Calculated properties

HSE06 gives a Sn dopant on an Al site (Sn(Al)) (site 4 of 5) in monoclinic Al5In3N8 [Cm, monoclinic] (1-in-10 replacement) a theoretical largest spacing between adjacent energy levels near the Fermi level of 2.034 eV and a theoretical E_gap (HOMO-LUMO) of 0.000 eV. PBEsol gives a neutral Cr vacancy (V(Cr)) (site 1 of 2) in trigonal W2TiCr2N5 [P3m1, trigonal] (supercell of 40 atoms) a N(E) within ~0.4 eV of E_F of 0.484 states/eV per atom, a spin polarization near the Fermi level of 4.14 %, a total spin magnetic moment of the cell of 2.318 μB and a maximum site-projected spin moment of 0.561 μB. PBEsol predicts that an Ag dopant on an Ir site (Ag(Ir)) in tetragonal Al4IrYSi2 [P4/mmm, tetragonal] (1-in-4 replacement) has a N(E) within ~0.4 eV of E_F of 0.342 states/eV per atom. PET-OMat-S (machine-learned potential) gives hexagonal Hf2CSi [P63/mmc, hexagonal] a min. optical phonon freq. at Γ (imag. as negative) of 61.12 cm-1. HSE06+D3(BJ) gives Br substituting for S (site 5 of 5) in Sn4S5SeTe2 [Pm] (1 in 10) a substitutional energy of -0.11 eV. HISS gives the (001) surface of FrVTe2 [C2/c] (5.6 Å film) a net magnetic moment μ of 0.50 μB/atom. HSE06 gives tetragonal Li2RuZr3 [P4/mmm, tetragonal] an incompressibility of 87 GPa. PBEsol predicts that HfZrWIr [F-43m] has a N(E) within ~0.4 eV of E_F of 0.798 states/eV per atom. r2SCAN gives Si substituting for Sn in CaLa2CSn [P2/m] (1 in 6) a N(E) within ~0.4 eV of E_F of 0.290 states/eV per atom. PBEsol gives a (100)-oriented surface of tetragonal Fe2Pr2O3Se2 [I4/mmm, tetragonal] (t_film = 3.9 Å) an E_vac − E_F of 4.17 eV. r2SCAN gives the (100) surface of rammelsbergite (NiAs2) [Pnnm] (9.5 Å film) a nearest-neighbor distance averaged over all atoms of 2.293 Å, a distance between the top and bottom atomic planes of the slab of 8.889 Å and a minimum interatomic distance of 2.243 Å. HSE06 gives orthorhombic Au4Nb11Ca [Immm, orthorhombic] (pair in the close arrangement) a N(E) within ~0.4 eV of E_F of 0.817 states/eV per atom. PBEsol predicts that a Sc dopant on a Nb site (Sc(Nb)) in A15 RhNb3 (1-in-24 replacement) has a N(E) within ~0.4 eV of E_F of 0.870 states/eV per atom. r2SCAN+rVV10 gives monoclinic GaAlGe2Se2 [P2/m, monoclinic] (remark: doubtful) a conduction-band effective mass of 0.15 m0. PBEsol gives a Cd dopant on a Pt site (Cd(Pt)) (site 1 of 2) in D024 Pt3Ti (1-in-24 replacement) a substitutional energy of 1.29 eV. MACE-MPA-0 (machine-learned potential) predicts that a neutral Pd-on-Sc antisite in MgScPdNi [F-43m] (32-atom cell, from the pure elements) has an E_f of 0.82 eV. PBEsol gives a neutral In vacancy (V(In)) (next to 1 As, 2 In and 3 Sb) in triclinic In3AsSb2 [P1, triclinic] (supercell of 36 atoms) a N(E) within ~0.4 eV of E_F of 0.401 states/eV per atom. GAM predicts that orthorhombic Ni5AsTeSe [Cmcm, orthorhombic] has a N(E) within ~0.4 eV of E_F of 0.729 states/eV per atom. SevenNet-l3i5 (machine-learned potential) gives TiVSi4 [C2/m] (remark: without LO-TO splitting) a highest-frequency Γ mode without LO–TO splitting of 422 cm-1. PBEsol predicts that orthorhombic Mo2TaSi4 [Amm2, orthorhombic] has a N(E) within ~0.4 eV of E_F of 0.295 states/eV per atom and an alloy formation enthalpy from the I4/mmm parent compounds Mo3Si4 and Ta3Si4 of -0.088 meV atom⁻¹. LDA gives tetragonal AlZn2Te4 [P-42m, tetragonal] a N(E) within ~0.4 eV of E_F of 0.554 states/eV per atom. r2SCAN+SOC predicts that a Pb dopant on a Mo site (Pb(Mo)) (15-fold site) in orthorhombic Ni3Mo4 [Cmmm, orthorhombic] (1-in-16 replacement) has a N(E) within ~0.4 eV of E_F of 1.077 states/eV per atom. PBEsol gives a Ge dopant on a Sb site (Ge(Sb)) in orthorhombic InCa3NSb2 [Immm, orthorhombic] (1-in-10 replacement) a substitutional energy of 1.34 eV. rev-vdW-DF2 predicts that a (110)-oriented surface of tetragonal SrBaTe2 [P4/mmm, tetragonal] (t_film = 13.6 Å) has a conduction band minimum below the vacuum level of 2.84 eV.